TiPtS2Se2 (P-3m1) / rVV10 / lowest optical phonon frequency at Γ (imaginary shown as negative): 33.82 cm^-1
InGaNAs (Pmm2) / PET-OMAD-S (machine-learned potential) / lowest optical phonon frequency at Γ (imaginary shown as negative): 39.73 cm^-1
InGa2Al4N7 (R3m) / PET-MAD-S 1.6 (machine-learned potential) / lowest optical phonon frequency at Γ (imaginary shown as negative): 64.07 cm^-1
Ba2Ag4InSi3 (barium silver indium silicide) (P-4m2) / PBEsol / lowest optical phonon frequency at Γ (imaginary shown as negative): 53.06 cm^-1
beta-indium monoselenide, -2% uniaxial strain along [0001] / r²SCAN+D3(BJ) / lowest optical phonon frequency at Γ (imaginary shown as negative): 19.78 cm^-1
Y2ZnSnN4 (Pm) / PBEsol / lowest optical phonon frequency at Γ (imaginary shown as negative): 58.82 cm^-1
Ti2PdS6 (titanium palladium sulfide) (P-1) / SevenNet-0+D3(BJ) (machine-learned potential) / lowest optical phonon frequency at Γ (imaginary shown as negative): 68.27 cm^-1
Ti2WCr3 (P4/mmm) / MACE-MPA-0 (machine-learned potential) / lowest optical phonon frequency at Γ (imaginary shown as negative): 87.99 cm^-1
Ge2TeSe6 (P-31m) / rev-vdW-DF2 / lowest optical phonon frequency at Γ (imaginary shown as negative): 51.84 cm^-1
HfTa2Ir3Zn6 intermetallic (Cmm2) / PET-OMat-S (machine-learned potential) / lowest optical phonon frequency at Γ (imaginary shown as negative): 34.46 cm^-1
hcp tin / PBEsol / lowest optical phonon frequency at Γ (imaginary shown as negative): 36.32 cm^-1
AgBaCoH6 (silver barium cobalt hydride) (F-43m) / PBEsol / lowest optical phonon frequency at Γ (imaginary shown as negative): -295.4 cm^-1 / mean high-frequency relative permittivity: 5.858 / n_avg (long-wavelength limit, mean over directions): 2.420 / Δn (ne − no): 0.000